Compound, Symmetry, Case, Method, Remark, Result
amorphous phase of In-Ga-Zn-O with 10:1:1 cation stoichiometry, -, "O atom (neighbours In at 2.05 Å (which has 3 O), In at 2.08 Å (6 O), In at 2.15 Å (5 O); 4.97 Å from the defect) at an O vacancy holding one H (charge 0; as H on metal; the missing O was bonded to 3 In; nearest metals In at 2.1 Å, In at 2.1 Å, In at 3.1 Å, In at 3.7 Å and Ga at 3.7 Å)", LAK on r2SCAN geometries, a learned potential made the glass; it may ionize in a larger cell; this form is never the stable one in HSE06, atomic s spin population ρs in the PAW sphere 0.007 electrons; p spin population ρp inside the atom's PAW sphere 0.040 electrons
4H-SiC, P63mc, "Al migration by the interstitial mechanism, path: the lowest for long-range travel within one plane, charge +3", r2SCAN, not checked against measurements, "diffusion barrier at -1.5% volume change under isotropic (hydrostatic) strain 2.486 eV; diffusion barrier at +1.5% volume change under isotropic (hydrostatic) strain 2.424 eV; migration barrier Em (ε_biaxial = -2%, (001) plane) 2.301 eV; migration barrier Em (ε_biaxial = +2%, (001) plane) 2.580 eV; activation energy for migration in the most favorable orientation, uniaxially stressed along [100] to -1% strain 2.390 eV; activation energy for migration in the most favorable orientation, uniaxially stressed along [100] to +1% strain 2.449 eV"
vapor-phase elimination of atomic Cl from WCl3Br to give WCl2Br, -, -, PBE0-D3(BJ)//ωB97X-D3(BJ), not checked against measurements, dissociation energy at 0 K 3.87 eV
the reaction Mo(CH2CHCH2)Cp(CO)2* + O* → Mo(cyclo[CCHCHCHCH])(CH2CHCH2)(CO)2* + OH* on Mo(321), -, -, harmonic transition-state theory on RPBE//rev-vdW-DF2, "the barrier may be far too high, as the path may not begin at the reactant's lowest pose", "log10 of the forward rate coefficient in s⁻¹ per surface site at 200 °C, for unit coverages of the reactants -18.7; log10 of the forward rate coefficient in s⁻¹ per surface site at 300 °C, for unit coverages of the reactants -13.1; log10 of the forward rate coefficient in s⁻¹ per surface site at 400 °C, for unit coverages of the reactants -9.1; log10 of the reverse rate coefficient in s⁻¹ per surface site at 300 °C, for unit coverages of the reacting species -16.1"
protonolysis reaction ZnCl2(g) + HCOOH(g) → Zn(HCOO)Cl(g) + HCl(g), -, -, ωB97M-V//ωB97X-D3(BJ), -, Eckart tunnelling correction κ for the highest-energy TS at 100 °C 1; Eckart tunnelling correction κ for the highest-energy TS at 200 °C 1; Eckart tunnelling correction κ for the highest-energy TS at 300 °C 1; Eckart tunnelling correction κ for the highest-energy TS at 400 °C 1
ZB Al0.75Sc0.25N containing 2.08% gadolinium (cation basis), -, "zero external stress, random alloy modelled by one Al35Sc12GdN48 SQS", r2SCAN+rVV10, -, cell volume normalised by the number of cation sites 22.93 Å³
individual Zr adatom on the (0001) face of zirconium, -, -, transition-state theory on r2SCAN+rVV10 with PBEsol's prefactor, "this method missed its lab check on barriers; the slab's magnetism may be an artefact; only a scale, as the barrier is under 3 kT", Γ_hop per path in the easiest direction at 100 °C 1.2e+11 s⁻¹; Γ_hop per path in the easiest direction at 250 °C 2.5e+11 s⁻¹; Γ_hop per path in the easiest direction at 400 °C 3.6e+11 s⁻¹
amorphous Ta2O5 with 4.7 OH per nm², -, "reaction O-H* + Ru(tmm)(CO)3 → O-Ru(CO)3(tmm·H)* (Ru(tmm)(CO)3 = tricarbonyl(trimethylenemethane)ruthenium) at a full inhibitor layer of trimethoxy(propyl)silane (bound by Si(nPr)(OMe)3 + H* → SiC5H13O2* + CH4O; 1.6 per nm²), 1.27 nm² cell, gas at 10 Pa", transition-state theory on HSE06-D3(BJ)//r2SCAN+rVV10, "not checked against measurements; a higher saddle may lie on the way; an unconfirmed saddle; one patch of a glass that a learned potential made; the product can fall back, so it assumes a further step that takes 1 s; the slab has a lower form; with estimated vibrations", "log10 of the net rate per site in s⁻¹ at 150 °C, ignoring competing reactions -10.5; log10 of the net rate per site in s⁻¹ at 250 °C, ignoring competing reactions -9.2; log10 of the net rate per site in s⁻¹ at 350 °C, ignoring competing reactions -10.0"
"adsorbed AlCl3 on clean Pnma NiSi(010), with b the shortest cell edge", -, "undissociated, 0.89 molecules/nm²", rev-vdW-DF2, "not checked against measurements; may include a relaxation of the slab itself; the thin slab distorts; the surface is metastable, as it has a lower form", adsorption energy using one-half the total energy of free Al2Cl6 as the zero -1.33 eV
gas-phase reaction ZnCl(O2CH) → ZnCl + O2CH, -, -, a collision-limit estimate on ωB97M(2)//PBE0-D3(BJ), not checked against measurements, log10 of an upper bound on the high-pressure rate constant in s⁻¹ at 200 °C -29.3; log10 of an upper bound on the high-pressure rate constant in s⁻¹ at 300 °C -21.0; log10 of an upper bound on the high-pressure rate constant in s⁻¹ at 400 °C -15.1
H2_ad → 2 H_ad on Ir(111) with a preadsorbed I layer of 6.8 atoms nm⁻², -, lateral cell area: 1.03 nm², optB88-vdW//rev-vdW-DF2, the same calculation in rev-vdW-DF2 missed its lab check on clean surfaces' barriers; getting through the layer probably has a higher barrier; no saddle was found on the path, "maximum energy along the proposed path relative to the separately adsorbed products 0.16 eV; top of the proposed energy profile, with the gas-phase reactant as the zero of energy 0.24 eV"
Ba-substituted polar orthorhombic ZrO2 with Ba on 3.12% of cation sites and 1.56% of the O sites vacant to compensate it, -, "in-plane lattice fixed to the polar phase's (111) plane at +1% biaxial strain, most stable orientation of this phase, one Zr31BaO63 special quasirandom structure", r2SCAN+rVV10, not checked against measurements, energy relative to the polar o-phase (Pca2_1) film 0.0 meV per formula unit
"SiH2(NEt2)2 adsorbed on hydroxylated monoclinic HfO2(-111), with 2.3 terminal OH, 2.3 bridging OH and 2.3 H2O per nm²", -, "undissociated, 0.57 molecules/nm²", rev-vdW-DF2//r2SCAN+rVV10, not checked against measurements, adsorbate binding energy Eb (more negative = stronger binding) -0.87 eV
oxygen vacancy in amorphous In–Ga–Zn–O (In:Ga:Zn = 3:2:1), -, -, r2SCAN, a learned potential made the glass; not checked against measurements, "inter-sample standard deviation of the long-range activation barrier for migration from the deepest site, charge state +2 0.15 eV"
"dehydrated a-SiO2 (strained, exposed Si sites, 1.4 free OH nm⁻²)", -, "O atom (bonded to Ru, and to Si of the surface) of intact adsorbed RuO4, adsorbed at a surface density of 0.69 × 10¹⁴ per cm²", HSE06 ΔSCF on r2SCAN+rVV10 geometries, "not checked against measurements; one small patch, and a learned potential made the glass; the surface is metastable, as it has a lower form; less sure, as electrons probably drifted into a level that the hole pulls down", O 1s binding energy shift relative to O bonded to Ru in gas-phase RuO4 -0.72 eV
substitutional Cl on the O site in amorphous In-Zn-O (In:Zn = 5:1), -, -, HSE06, a learned potential made the glass; not checked against measurements; the sites that gave a value needn't be typical, "intersite standard deviation of the energy change on filling the oxygen vacancy (per ½Cl2 consumed, vacant site charge +2, filled site charge +1, εF at the CBM) 0.40 eV; intersite standard deviation of the energy change on filling the oxygen vacancy (per ½Cl2 consumed, vacant site charge 0, filled site charge +1, εF at the CBM) 0.80 eV"
oxygen atom at a regular site near the amorphous Al2O3/amorphous InGaZn4O7 interface, -, "6.7 Å into the amorphous InGaZn4O7 from interface 2, total charge +1, reaction: O-H → H on another O, sought towards the channel's middle", HISS, one path at one site in one model; not checked against measurements, "Ea,fwd 0.71 eV"
gaseous NHF2⁻, -, "doublet, in loosely held pieces, anion of: difluoroamine", ωB97X-D3(BJ), -, harmonic vibrational frequency of mode 1 of 6 (ascending order) 173 cm-1; harmonic vibrational frequency of mode 2 of 6 (ascending order) 400 cm-1; harmonic vibrational frequency of mode 3 of 6 (ascending order) 869 cm-1; harmonic vibrational frequency of mode 4 of 6 (ascending order) 969 cm-1; harmonic vibrational frequency of mode 5 of 6 (ascending order) 1601 cm-1; harmonic vibrational frequency of mode 6 of 6 (ascending order) 2116 cm-1
pair of neutral Sr and Ag atoms in vacuum, -, "lowest state found, referenced to the free atoms", scalar-relativistic CCSD(T), not checked against measurements, interaction energy ΔE_int at 1 Å 202.5 eV; interaction energy ΔE_int at 1.1 Å 128.4 eV; interaction energy ΔE_int at 1.2 Å 83.24 eV; interaction energy ΔE_int at 1.3 Å 54.78 eV; interaction energy ΔE_int at 1.4 Å 36.39 eV; interaction energy ΔE_int at 1.5 Å 24.28 eV
"Ge(100)-(2×1), with one OH and one H on each dimer, and every OH on the same side of the row", -, "band of the symmetric C-H stretch of CH3 bonded to Si (3 modes per cell) at the reacting site after the step O-H* + SiMe3(NMe2) → O-SiMe3* + HNMe2, 1.3 nm² cell", rev-vdW-DF2, the product may have lower forms, mean harmonic wavenumber weighted by IR intensity 2931 cm-1
the gas-phase reaction GaF3(OH2) → GaF3 + H2O, -, -, ωB97M(2)//PBE0-D3(BJ), this method missed its lab check, BDE_298 101.0 kJ mol⁻¹
a single P adatom on bare InP(110), -, -, transition-state theory on HSE06//r2SCAN+rVV10 with r2SCAN+rVV10's prefactor, the same calculation in r2SCAN+rVV10 missed its lab check on barriers, Γ_hop per path in the easiest direction at 25 °C 2.9 s⁻¹; Γ_hop per path in the easiest direction at 100 °C 930 s⁻¹; Γ_hop per path in the easiest direction at 250 °C 670000 s⁻¹; Γ_hop per path in the easiest direction at 400 °C 2.6e+07 s⁻¹
La2Au, No. 62, "r²SCAN geometry, b < a < c setting", HSE06, -, "ballistic-limit conductance per cross-sectional area, current crossing the (111) plane 0.394 ×10¹⁵ S/m²"
CH3CHNCH3 surface species on a RuAl(100) slab with aluminum termination, -, -, rev-vdW-DF2, this method missed its lab check, "adsorption energy ΔE_ads (exothermic negative) -1.43 eV; energy of formation from CH4(g), NH3(g) and H2(g) 2.03 eV"
pristine (101) face of TiO2 in the anatase structure, -, "ordered monolayer of the phosphonic acid C12H27O3P (R-PO(OH)2 → RPO3H* + H*, R = dodecyl, H* on a surface anion), 3.45 × 10¹⁴ molecules/cm², 2 per cell", optB88-vdW on rev-vdW-DF2 geometries, not checked against measurements, grafting energy per molecule from the vapour onto the ungrafted surface (favourable when negative) -3.60 eV
InGaZnO4 in a low-density amorphous state at 5.53 g/cm³, -, "O atom (bonded to 1 In and 2 Ga; 2.98 Å from the defect) at an O vacancy holding one H (charge +1; as H on metal; the missing O was bonded to 1 Ga and 2 Zn; nearest metals Ga at 1.7 Å, Zn at 2.0 Å, Ga at 3.0 Å, Zn at 3.1 Å and Ga at 3.7 Å)", LAK on r2SCAN geometries, such values missed their lab check; a learned potential made the glass, C_Q(¹⁷O) 4.66 MHz
amorphous Si3N4 with NH2 and NH (rearranged configuration), -, "one impact of a neutral 15 eV Ar atom, incident along the normal, on a line that passes 1.12 Å from N 4.2 Å below the top and 0.41 Å from Si 5.2 Å below the top, slab at 0 K", r2SCAN molecular dynamics, "the total energy wasn't well conserved; one trajectory, not a mean; a learned potential made the glass", peak recoil kinetic energy of any single Si atom in the slab 0.46 eV; peak recoil kinetic energy of any single N atom in the slab 2.84 eV; peak recoil kinetic energy of any single H atom in the slab 0.26 eV
Ru(acac)2(CO)2 adsorbed on Ru(0001) precovered with 5.7 NH per nm², -, "1.59 nm² cell, acac: acetylacetonate", rev-vdW-DF2, -, "shortest Ru(adsorbate)–Ru(surface) bond length 2.94 angstrom; shortest C-Ru distance (adsorbate C, surface Ru) 1.93 angstrom; shortest O-Ru distance (adsorbate O, surface Ru) 2.11 angstrom; maximum C-C bond length within the adsorbate 1.51 angstrom; maximum Ru-O bond length within the adsorbate 2.13 angstrom; maximum C-O bond length within the adsorbate 1.36 angstrom"
(2×1)-reconstructed Si(100) with each dimer capped by one NH2 and one H (NH2 groups all on the same side of the row), -, "reaction NH2* + aniline → NHPh* + NH3, surface cell area 1.18 nm², p = 10 Pa", transition-state theory on HSE06-D3(BJ)//r2SCAN+rVV10, r2SCAN+rVV10 missed its lab check on sticking probabilities; with estimated vibrations, "log10 of the net rate per site in s⁻¹ at 150 °C, ignoring competing reactions -10.1; log10 of the net rate per site in s⁻¹ at 250 °C, ignoring competing reactions -8.4; log10 of the net rate per site in s⁻¹ at 350 °C, ignoring competing reactions -7.3; log10 of the net rate per site in s⁻¹ at 450 °C, ignoring competing reactions -6.4"
transition state of the gas-phase reaction Si(CH3)3(N(CH3)2) + cyclo[OSiH2OSiH2] → Si(CH3)3(OSiH2OSiH2N(CH3)2), -, singlet path; second reactant: a molecular model of a siloxane ring of two Si; surface modeled: silica, ωB97X-D3(BJ), -, absolute value of the imaginary frequency 116 cm-1; sum of Hirshfeld charges on the atoms of the first reactant 0.18 e
the reaction [RuF5]2(g) + 11 SiH2I2(g) → Ru2Si3(s) + 5/2 SiF4(g) + 11/2 SiI4(g) + 11 H2(g), -, -, RPBE//rev-vdW-DF2, "this method missed its lab check, putting depositions too far uphill", reaction energy without zero-point or thermal corrections -20.92 eV; reaction free energy at 200 °C with each gas at 1 bar -23.79 eV; reaction free energy at 300 °C with each gas at 1 bar -24.31 eV; reaction free energy at 400 °C with each gas at 1 bar -24.86 eV
RhCl(CO)(a) → Rh(CO)(a) + Cl(a) on RhAl(110)-Al/Rh, -, -, RPBE//rev-vdW-DF2, this method puts whole depositions too far uphill, "reaction energy E_rxn, non-interacting separate adsorbates 0.24 eV"